Calculated properties

a (100)-oriented Sr₃AsBi surface [Pmmn] (4.8 Å thick) was studied in DFT (LDA) (remark: doubtful: it includes the strain energy of another functional's geometry), where its γ_surf equals 0.71 J m⁻².

a (001)-oriented Ga₆Ir₄Y surface [I4̄2m] (4.6 Å thick) was studied in MS0 (remark: doubtful: it includes the strain energy of another functional's geometry), where its γ_surf equals 1.81 J m⁻².

a (110)-oriented Bi₄Y₅S surface [I4/m] (13.6 Å thick) was studied in PET-OMat-S (machine-learned potential), where its γ_surf equals 0.69 J m⁻².

a (110)-oriented Sn₅S₆ surface [C2/m] (11.8 Å thick) was studied in hybrid DFT (HSE06) (remark: doubtful: the cells may differ in a second way, such as a distortion that only some of them made, so their differences needn't come from the stated change), where its γ_surf equals 0.02 J m⁻².

The (001) surface of Sr2VN3 [C2/c] (18.3 Å film) was studied in rMS-RPBEl (remark: doubtful: it includes the strain energy of another functional's geometry), where its γ_surf equals 0.83 J m⁻².

a (100)-oriented MgBa₂B₂S₆ surface [C2/m] (9.9 Å thick) was studied in hybrid DFT (HSE06), where its γ_surf equals 0.40 J m⁻².

Within PET-OMat-S (machine-learned potential), a (100)-oriented Al₂Ni₂Y surface [I4/mmm] (5.9 Å thick) is found to have a γ_surf of 1.46 J m⁻².

Within HSEsol, a (100)-oriented AlZnBaSi₂ surface [I4̄m2] (8.9 Å thick) (remark: doubtful: it includes the strain energy of another functional's geometry) is found to have a γ_surf of 0.77 J m⁻².

Within r²SCAN+SOC, a (100)-oriented PdMg₂ surface [I4/mcm] (12.6 Å thick) (remark: doubtful: it includes the strain energy of another functional's geometry) is found to have a γ_surf of 1.32 J m⁻².

Within DFT-PBEsol, a (001)-oriented RuV₂ surface [Cmcm] (10.5 Å thick) is found to have a γ_surf of 3.02 J m⁻².

The (101) surface of Sr2YCu3O6 [P4/mmm] (7.1 Å film) was studied in r²SCAN+D3(BJ)-ATM (remark: doubtful: it includes the strain energy of another functional's geometry), where its γ_surf equals 1.12 J m⁻².

Within r²SCAN+SOC, a (112̄0)-oriented TlLaSSe surface [R3m] (4.3 Å thick) (remark: doubtful: it includes the strain energy of another functional's geometry) is found to have a γ_surf of 0.48 J m⁻².